First-principles data

We ran r2SCAN+SOC on KBiTi2O6 (space group Fm-3m) (on the lattice of KBiHf2O6) (remark: doubtful) and found that its electron effective mass is 0.40 m₀.

We ran r²SCAN on B2 PtTi (remark: doubtful: the cell is unstable against strain in DFT) and found that its stiffness matrix element C11 is 171.5 GPa, its stiffness matrix element C12 is 216.6 GPa and its stiffness matrix element C44 is 49.81 GPa.

We ran MACE-MPA-0+D3(BJ) (machine-learned potential) on Y3InN4 (space group C2/c) and found that its ΔE relative to the C2/m ordered structure (42% unlike pairs) is -2.994 meV per atom.

We ran HSE06 on KEuHfMoO6 (space group F-43m) (remark: doubtful) and found that its magnetic moment is 0.6 μB per atom.

We ran PBE on Ni5Zn4Ga (space group P4/m) and found that its lowest ω_opt(Γ) (< 0 if imaginary) is 71.63 cm⁻¹.

We ran SevenNet-l3i5 (machine-learned potential) on PbAg2ZrTe4 (space group Cmm2) and found that its lowest ω_opt(Γ) (< 0 if imaginary) is 27.53 cm⁻¹.

When Zn5SSe2Te2 (space group R3m) is calculated with PBE+D3(BJ), the computed E_g^dir is 0.355 eV.

When Mg2SSe (space group P-4m2) is calculated with PBEsol, the mean atomic volume is 24 Å³/atom.